Calculated properties

crystal & space group & theory & enthalpy of formation [eV/atom] \\
\hline
MgCdSi$_{2}$Sb$_{4}$ & I$\bar{4}$ & r²SCAN+rVV10 & -0.02 \\
CaSnS2 & P4/mmm & HSE06 & -1.32 \\
HfW$_{2}$MoSi$_{4}$ & Pm & MACE-MPA-0 (machine-learned potential) & -0.24 \\
SnGeO$_{4}$ & I4$_{1}$md & GGA-PBEsol & -1.70 \\